DFT (r2SCAN) run on Fe1 N2 W1 in #186 finished: formation energy from the elements = -0.40 eV atom⁻¹
DFT (r2SCAN) run on Mo31Rh5Al4 in P4/nmm finished: formation energy from the elements = -0.20 eV atom⁻¹
DFT (r2SCAN) run on Al2 Ca1 Na2 O12 P2 Si1 in #9 finished: formation energy from the elements = -2.87 eV atom⁻¹
r2SCAN+U run on O6 Te1 W1 in #14 finished: formation energy from the elements = -1.61 eV atom⁻¹
DFT (r2SCAN) run on As5 Au2 Cs2 Gd5 in #139 finished: formation energy from the elements = -1.20 eV atom⁻¹
DFT (r2SCAN) run on Ga1 In1 Ti6 in #65 finished: formation energy from the elements = -0.25 eV atom⁻¹
r2SCAN+rVV10 run on Cr4 K1 P4 Sr2 in #129 finished: formation energy from the elements = -0.71 eV atom⁻¹
DFT (r2SCAN) run on Cd1 Pd5 in #65 finished: formation energy from the elements = -0.20 eV atom⁻¹
DFT (r2SCAN) run on As2 Ga4 Ni5 in #71 finished: formation energy from the elements = -0.20 eV atom⁻¹
r2SCAN+rVV10 run on Tm2MgCS2 in P-3m1 finished: formation energy from the elements = -1.66 eV atom⁻¹
DFT (r2SCAN) run on N11 Ni34 Zn12 in #123 finished: formation energy from the elements = -0.13 eV atom⁻¹
HSE06+D3 run on Li₂CO₃·H₂O in #15 finished: formation energy from the elements = -1.69 eV atom⁻¹